DFT results

When HfTiGe₄ in #38 is calculated with PET-MAD-S 1.6 (machine-learned potential) (remark: without LO-TO splitting), the highest zone-center phonon is 250 cm⁻¹.